DFT results

When the reaction Cu* + Cl* + Hacac(g) → Cu(acac)* + HCl(g) at a top Cu atom (originally bonded to 3 Cl) on (110) CuCl (1.60 nm² slab cell) is calculated with rev-vdW-DF2//r²SCAN+rVV10 (remark: not checked against measurements; the whole slab distorted, so it may not be the real surface), the reaction energy of the ligand uptake step is 0.75 eV.

We ran ωB97M-V//r²SCAN+rVV10 on the reaction Zr(CH3)3* + F* + Al(CH3)3(g) → Zr(CH3)4* + AlF(CH3)2(g) at a top Zr atom (originally bonded to 6 F) on amorphous ZrF4 (a-ZrF4) (1.39 nm² slab cell) (remark: not checked against measurements; one site of one small amorphous model) and found that its reaction energy of the ligand uptake step is 1.67 eV.

We ran rev-vdW-DF2//r²SCAN+rVV10 on the reaction Ni* + Hhfac(g) → Ni(hfac)* + 0.5 H2(g) at the added Ni atom (originally bonded to 3 Ni) on adatom on Ni(111) (1.30 nm² slab cell) (remark: not checked against measurements) and found that its reaction energy of the ligand uptake step is -1.47 eV.

When the reaction Hf* + F* + Hacac(g) → Hf(acac)* + HF(g) at a top Hf atom (originally bonded to 6 F) on (-111) HfF4 (1.78 nm² slab cell) is calculated with rev-vdW-DF2//r²SCAN+rVV10 (remark: not checked against measurements), the reaction energy of the ligand uptake step is -0.67 eV.

When the reaction Zr* + N2H4(g) → Zr(N2H4)* at a top Zr atom (originally bonded to 6 F; already out on the surface, 6.4 Å from its lattice site) on fluorinated monoclinic ZrO2(-111) surface at a F coverage of 18.0 nm⁻² (1.33 nm² cell of a rebuilt version of the surface) is calculated with HSE06-D3(BJ)//r²SCAN+rVV10 (remark: not checked against measurements; a state may be metastable; includes a rearrangement of the surface; the surface has many rebuilt forms, and lower ones may exist; the surface is metastable, as it has a lower form), the reaction energy of the ligand uptake step is -1.31 eV.

When the reaction Al(SCH3)2* + F* + CH3SH(g) → Al(SCH3)3* + HF(g) at a top Al atom (originally bonded to 6 F) on α-AlF3(01-12), six-coordinated site (1.92 nm² slab cell) is calculated with RPBE//r²SCAN+rVV10 (remark: not checked against measurements; a state may be metastable), the reaction energy of the ligand uptake step is 1.81 eV.

When the reaction Sr* + F* + HBr(g) → SrBr* + HF(g) at a top Sr atom (originally bonded to 7 F) on (111) SrF2 (1.29 nm² slab cell) is calculated with ωB97M-V//r²SCAN+rVV10 (remark: not checked against measurements), the reaction energy of the ligand uptake step is -0.34 eV.

We ran HSE06-D3(BJ)//r²SCAN+rVV10 on the reaction Sn* + F* + HBr(g) → SnBr* + HF(g) at a top Sn atom (originally bonded to 5 O and 1 F) on fluorinated rutile SnO2(110) surface with F coverage of 9.3 nm⁻² (1.29 nm² slab cell) (remark: not checked against measurements; sensitive to the slab's thickness) and found that its reaction energy of the ligand uptake step is -0.58 eV.